| Compound | Space group | Case | Functional | Remark | Result |
|---|---|---|---|---|---|
| Au4Al | C2/m | on the lattice of Zn4Al | hybrid DFT (HSE06) | - | density of states within about 0.2 eV of the Fermi level 0.226 states/eV per atom |
| AlMoNbAg | P4mm, tetragonal | - | DFT (r2SCAN) | - | density of states within about 0.2 eV of the Fermi level 0.762 states/eV per atom; mean Fermi velocity 3.311 10⁵ m/s; Drude plasma energy (mean over directions) 4.056 eV; Drude plasma energy (in the basal plane) 4.547 eV; Drude plasma energy (along c) 2.830 eV; resistivity times mean free path, ρλ (mean over directions) 11.89 10⁻¹⁶ Ω m² |
| BiGd2O2 | I4/mmm, tetragonal | +2% biaxial strain parallel to (001) | hybrid DFT (HSE06) | - | density of states within about 0.2 eV of the Fermi level 0.112 states/eV per atom; spin polarisation near the Fermi level -1.83 %; largest spin moment on one atom 6.938 μB; energy relative to the unstrained cell 8.992 meV/atom; mean in-plane stress, positive in tension 3.330 GPa |
| Pd2ZrCa | P4/mmm, tetragonal | - | HLE17 | doubtful | density of states within about 0.2 eV of the Fermi level 0.742 states/eV per atom; mean Fermi velocity 3.470 10⁵ m/s |
| AlCu | Pmmm, orthorhombic | constrained to the PtAl lattice | WC | - | density of states within about 0.2 eV of the Fermi level 0.380 states/eV per atom |
| ZrTi4N4 | I4/m, tetragonal | -4.5% biaxial strain parallel to (001) | DFT-PBEsol | doubtful: the average over energy may be far from the value at the Fermi level itself, and can even change the other way | density of states within about 0.2 eV of the Fermi level 0.433 states/eV per atom |
| Ag2B | P63/mmc, hexagonal | - | hybrid DFT (HSE06) | - | density of states within about 0.2 eV of the Fermi level 0.343 states/eV per atom |
| PtMo2W | Ama2, orthorhombic | constrained to the TiMo2Pt lattice | OFR2 | - | density of states within about 0.2 eV of the Fermi level 0.937 states/eV per atom |
| tetragonal CuSrO2 | - | uniaxial [100] strain of +0.75% | DFT (r2SCAN) | - | density of states within about 0.2 eV of the Fermi level 0.174 states/eV per atom; mean Fermi velocity 6.905 10⁵ m/s; energy relative to the unstrained cell 0.471 meV/atom; uniaxial stress, positive in tension 1.511 GPa |
| CuRhTa4 | Cmmm, orthorhombic | - | optB86b-vdW | - | density of states within about 0.2 eV of the Fermi level 1.013 states/eV per atom |
| MoZrN | P4/nmm, tetragonal | uniaxial [110] strain of +0.5% | TM | - | density of states within about 0.2 eV of the Fermi level 0.426 states/eV per atom |
| Al2NiMo | Fm-3m, cubic | +3% biaxial strain parallel to (001) | DFT (r2SCAN) | - | density of states within about 0.2 eV of the Fermi level 0.844 states/eV per atom; mean Fermi velocity 3.681 10⁵ m/s; Drude plasma energy (mean over directions) 5.416 eV; Drude plasma energy (in the basal plane) 5.567 eV; Drude plasma energy (along c) 5.099 eV; resistivity times mean free path, ρλ (mean over directions) 7.352 10⁻¹⁶ Ω m² |
| GaAgZnCa | F-43m, cubic | - | DFT-PBEsol | - | density of states within about 0.2 eV of the Fermi level 0.405 states/eV per atom; mean Fermi velocity 7.720 10⁵ m/s; shear modulus (Hill average) 7.86 GPa; Young's modulus (Hill average) 22.58 GPa; elastic constant C11 72.62 GPa; elastic constant C12 53.97 GPa |
| Al3Rh | P4/nmm, tetragonal | - | rev-vdW-DF2 | - | density of states within about 0.2 eV of the Fermi level 0.436 states/eV per atom |
| HfTiRuN3 | I4mm | - | DFT (r2SCAN) | - | density of states within about 0.2 eV of the Fermi level 0.245 states/eV per atom; Drude plasma energy (mean over directions) 4.732 eV; Drude plasma energy (in the basal plane) 5.633 eV; Drude plasma energy (along c) 1.924 eV; resistivity times mean free path, ρλ (mean over directions) 14.87 10⁻¹⁶ Ω m²; resistivity times mean free path, ρλ (in the basal plane) 10.57 10⁻¹⁶ Ω m² |
| Ga2AuLa3 | P4/mmm, tetragonal | -2.25% biaxial strain parallel to (001) | optPBE-vdW | - | density of states within about 0.2 eV of the Fermi level 0.990 states/eV per atom; energy relative to the unstrained cell 2.620 meV/atom; mean in-plane stress, positive in tension -0.590 GPa |
| TaNb2W3 | P4/mmm | - | OFR2 | - | density of states within about 0.2 eV of the Fermi level 0.696 states/eV per atom |
| ZnZr | Pnma, orthorhombic | - | DFT (LDA) | - | density of states within about 0.2 eV of the Fermi level 0.628 states/eV per atom |
| Al3Ru2 | I4/mmm, tetragonal | uniaxial [100] strain of +2% | hybrid DFT (HSE06) | - | density of states within about 0.2 eV of the Fermi level 0.184 states/eV per atom; energy relative to the unstrained cell 4.951 meV/atom; uniaxial stress, positive in tension 5.845 GPa |
| Hf4CO3 | Pm-3m | - | hybrid DFT (HSE06) | - | density of states within about 0.2 eV of the Fermi level 0.341 states/eV per atom; shear modulus (Hill average) 84.57 GPa; Young's modulus (Hill average) 226.1 GPa; elastic constant C11 514.3 GPa; elastic constant C12 88.70 GPa; elastic constant C44 40.40 GPa |
| GaPdLaN | P4/nmm, tetragonal | - | BEEF-vdW | - | density of states within about 0.2 eV of the Fermi level 0.346 states/eV per atom |
| Ag2Sc3 | P-3m1, trigonal | - | DFT-PBEsol | - | density of states within about 0.2 eV of the Fermi level 1.293 states/eV per atom; shear modulus (Hill average) 27.57 GPa; Young's modulus (Hill average) 73.64 GPa; elastic constant C11 106.0 GPa; elastic constant C12 61.78 GPa; elastic constant C13 52.23 GPa |
| PbSn2Si | C2, monoclinic | - | hybrid DFT (HSE06) | - | density of states within about 0.2 eV of the Fermi level 0.025 states/eV per atom; shear modulus (Hill average) 28.40 GPa; Young's modulus (Hill average) 70.86 GPa; Poisson's ratio (Hill average) 0.248; longitudinal speed of sound in a polycrystal 3.719 km/s; transverse speed of sound in a polycrystal 2.154 km/s |
| 2H-NbS2 | P63/mmc | -1.2% biaxial strain in the (0001) plane | HSE06+D3(BJ) | - | density of states within about 0.2 eV of the Fermi level 0.673 states/eV per atom; energy relative to the unstrained cell 4.218 meV/atom; mean in-plane stress, positive in tension -3.490 GPa |